SiO2(101) (α-cristobalite, 4.9 single silanols/nm²), band of the C-H stretch of CH bonded to two C and Ru (5 modes per cell) at the reacting site before the step O-Ru(C5H5)(CO)2* + H2O → O-Ru(OH)(CO)2* + CpH (earlier: RuCpEt(CO)2 binds at O-H and loses Et as C2H6), 1.6 nm² cell | r²SCAN+rVV10 (remark: such values missed their lab check in r2SCAN+rVV10) | ω_harm (intensity-weighted mean) 3241 1/cm | Morse-corrected vibrational frequency 3118 1/cm | harmonic wavenumber with deuterium substituted for hydrogen 2409 1/cm